Simulation summary

| Formula | Functional | Remark | Upper bound on log10(k∞/s⁻¹) at 200 °C | Upper bound on log10(k∞/s⁻¹) at 300 °C | Upper bound on log10(k∞/s⁻¹) at 400 °C |
|---|---|---|---|---|---|
| gas-phase reaction SiH3(GeH3) → SiH3 + GeH3 | a collision-limit estimate on ωB97M(2)//PBE0-D3(BJ) | not checked against measurements | -16.0 | -10.1 | -6.0 |
| the gas-phase reaction TiMe2 → TiMe + Me | a collision-limit estimate on r²SCAN-D4//PBE0-D3(BJ) | not checked against measurements | -10.6 | -5.9 | -2.6 |